Ca on Al's site next to Si on Al's site in α-Al2O3 in R-3c (charge +1, spin 1/2, about C1 symmetry, nucleus: O with 3 Al at 1.86 to 1.94 Å, 1 O at 2.12 Å and 1 Ca at 2.13 Å, 2.12 Å from the atom with the most spin) was studied in r2SCAN on HSE06 geometries (remark: in a test radical the isotropic part was over 25% off the all-electron value), where its ¹⁷O isotropic hyperfine coupling constant equals -84.6 MHz and its ¹⁷O anisotropic hfi parameter (A∥ − a)/2 equals -67.3 MHz.
the dissociation of adsorbed CH3CH2I into adsorbed CH3CHI and H on F-precovered Mo(110) (10.7 F atoms per nm²) (1.12 nm² cell) was studied in rev-vdW-DF2 (remark: this method missed its lab check on clean surfaces' barriers; the layer rearranges into a higher form than its reference, and a lower one may exist; an adsorbed state may be short-lived; the layer has a lower arrangement that the search missed), where its reverse barrier referenced to the products adsorbed separately equals 1.11 eV.
A Zn atom (bonded to 4 O; 4.00 Å from the defect) at interstitial H (charge -1; as a hydroxyl; nearest metals Zn at 2.2 Å, Zn at 2.5 Å, Zn at 2.6 Å, In at 2.8 Å and In at 2.9 Å) in amorphous In-Zn mixed oxide with a molar In-to-Zn ratio of 1:2 was studied in r2SCAN (remark: such values missed their lab check; a learned potential made the glass; it may ionize in a larger cell; metals trap two of the electrons, and in HSE06 such forms are almost never as stable as charge +1; the sign means little, as η is near 1), where its ⁶⁷Zn C_Q equals 19.5 MHz and its asymmetry parameter of the nuclear quadrupole interaction equals 0.91.
Within r2SCAN ΔSCF on r2SCAN+rVV10 geometries, a C atom (in C5H5Co; bonded to H, 2 C and Co; one of 5 alike) of the adsorbed product of the step Co(C5H5)(CO)* → Co(C5H5)* + CO* (earlier: CoCp(CO)2 dissociates at its bond to CO) on pristine tungsten (110) substrate (coverage 0.88 per nm²) (remark: not checked against measurements; the product may have lower forms) is found to have a core-level C 1s binding-energy shift (relative to C bonded to H, 2 C and Co in gaseous CoCp(CO)2, after adding the adsorbate-free surface's work function) of -1.79 eV, an initial-state part of the C 1s shift (relative to C bonded to H, 2 C and Co in gaseous CoCp(CO)2, after adding the adsorbate-free surface's work function) of 0.40 eV and a final-state (screening) part of the C 1s shift (relative to C bonded to H, 2 C and Co in gaseous CoCp(CO)2, after adding the adsorbate-free surface's work function) of -2.19 eV.
Within rev-vdW-DF2, the reaction Ni(CH2CHCH2)Cp(g) + 16 N2O(g) → Ni(s) + 8 CO2(g) + 5 H2(g) + 16 N2(g) (remark: this method missed its lab check, putting depositions too far uphill) is found to have an electronic energy of reaction of -37.17 eV, a reaction free energy at 200 °C with each gas at 1 bar of -46.58 eV, a reaction free energy at 300 °C with each gas at 1 bar of -48.22 eV and a reaction free energy at 400 °C with each gas at 1 bar of -49.91 eV.
Within optB88-vdW//rev-vdW-DF2, the reaction Co(iPr-amd)2* → Co(CH3CH(CH3)NC(CH3)NC(CH3)CH3)(iPr-amd)* + H* on Co/Si-terminated CoSi(100) precovered with 1.9 N(CH3)2 per nm² (1.56 nm² cell, iPr-amd: N,N'-diisopropylacetamidinate) (remark: the same calculation in rev-vdW-DF2 missed its lab check on clean surfaces' barriers; the barrier may be far too high, as the path may not begin at the reactant's lowest pose) is found to have a transition-state energy referenced to the vapor-phase reactant of -0.95 eV and an ETS(covered) − ETS(clean), both relative to the gas phase of 2.65 eV.
Within HSE06, the Mg–Mn complex (Mg_{Ga}–Mn_{Ga}) in gallium nitride (charge 0, spin 3/2, about Cs symmetry, nucleus: Ga with 4 N at 1.90 to 2.01 Å, 3.23 Å from the atom with the most spin, mean of 2 alike) (remark: the isotropic part lacks core polarization) is found to have a ⁶⁹Ga principal hyperfine coupling constant (smallest in magnitude) of 24.0 MHz, a ⁶⁹Ga A-tensor eigenvalue of intermediate magnitude of 24.4 MHz and a ⁶⁹Ga A-tensor eigenvalue of largest magnitude of 28.7 MHz.
Within PBEsol, aluminum nitride in F-43m (in tension along [100], other stresses relaxed) (remark: past the first instability in r2SCAN) is found to have a tensile Cauchy stress σ at a strain of 37.5% of 86.8 GPa, a tensile Cauchy stress σ at a strain of 40% of 88.8 GPa, a tensile Cauchy stress σ at a strain of 42.5% of 90.1 GPa, a tensile Cauchy stress σ at a strain of 45% of 90.6 GPa, a tensile Cauchy stress σ at a strain of 47.5% of 90.1 GPa and a tensile Cauchy stress σ at a strain of 50% of 88.2 GPa.
A surface In atom (bonded to 4 O, and to Cl of the adsorbate; 1.6 Å below the adsorbate-free surface's top heavy atom) beside reacted HfCl4 (split into Cl3Hf (on In and O) and Cl (on In)) on bixbyite-phase In2O3(111) after hydroxylation, with 3.4 OH/nm² in bridging positions (coverage 0.56 per nm²) was studied in PBEsol ΔSCF on r2SCAN+rVV10 geometries (remark: its lab check passed, but had no case like this; its calibration, in a metal, may not carry over; other products may be lower), where its EB(In 3d5/2) (adsorbate-free surface E_vac = 0, calibrated to one experimental line) equals 448.68 eV.
Within r2SCAN, Ta on Ru's site in amorphous Ru50Ta50 (mean over sites) (remark: not checked against measurements; a learned potential made the glass; only 1 site gave a value; sites were chosen for an easy hop of the host's atom) is found to have a dopant–vacancy pair binding energy, adjacent Ru vacancy, positive if attractive of -0.09 eV.
Within PBEsol, grain boundary diffusion of W along the Σ3(112)[1-10] symmetric tilt boundary of fcc Ir (remark: the same calculation in r2SCAN missed its lab check) is found to have an Em of the substitutional W–Ir vacancy pair along [1-10] of 1.99 eV and an Em of the substitutional W–Ir vacancy pair along [11-1] of 2.15 eV.
A Ga atom (bonded to 4 O; 3.22 Å from the defect) at an O vacancy (charge 0; the missing O was bonded to 3 Ga; nearest metals Ga at 1.3 Å, Ga at 1.4 Å, Ga at 3.0 Å, Ga at 3.2 Å and Ga at 3.5 Å) in amorphous Ga-Zn mixed oxide with a molar Ga-to-Zn ratio of 5:1 was studied in r2SCAN (remark: such values missed their lab check; a learned potential made the glass; includes a lasting rearrangement of the glass), where its C_Q(⁷¹Ga) equals 13.1 MHz and its asymmetry parameter of the nuclear quadrupole interaction equals 0.36.
Within HSE06, fluorine substituting for oxygen in amorphous indium zinc oxide with In:Zn = 2:1 (at an O site originally bonded to In at 2.09 Å, In at 2.09 Å, In at 2.12 Å) (remark: a learned potential made the glass; not checked against measurements; one site in one model) is found to have a Fermi level, counted upwards from the conduction band minimum, at which the ion takes two electrons and parts into a neutral O vacancy and a distant ion (charge +1) of 0.97 eV.
The band of the O-H stretch of hydrogen-bonded OH bonded to Si (the lower in wavenumber of 2 such; one mode per cell) at the reacting site before the step O-Ru(C5H5)(CO)2* + H2O → O-Ru(OH)(CO)2* + CpH (earlier: RuCpEt(CO)2 binds at O-H and loses Et as C2H6) on hydroxylated α-cristobalite SiO2(101) (single silanols, 4.9 OH/nm²) (1.6 nm² cell) was studied in r2SCAN+rVV10 (remark: such values missed their lab check in r2SCAN+rVV10), where its ω_harm equals 3472 cm-1 and its harmonic wavenumber with deuterium substituted for hydrogen equals 2532 cm-1.
Within r2SCAN, O on As's site next to O on As's site in zinc-blende GaAs in F-43m (charge +2, C2v symmetry, local vibrational mode: the 3rd highest of 6, shared by the defect's O and O) is found to have a harmonic vibrational wavenumber of 403 cm-1, a harmonic vibrational frequency (64-site supercell, single k-point) of 406 cm-1 and a harmonic vibrational wavenumber after ¹⁶O → ¹⁸O substitution of both defect O atoms of 382 cm-1.
gas-phase SiH2Cl2 activation by Rh(CH2CHCH2)(CO) through oxidative addition to yield Rh(CH2CHCH2)(SiH2Cl)Cl(CO) was studied in ωB97M-V//ωB97X-D3(BJ), where its Eckart tunnelling factor κ at 100 °C for the highest TS equals 1, its Eckart tunnelling factor κ at 200 °C for the highest TS equals 1, its Eckart tunnelling factor κ at 300 °C for the highest TS equals 1 and its Eckart tunnelling factor κ at 400 °C for the highest TS equals 1.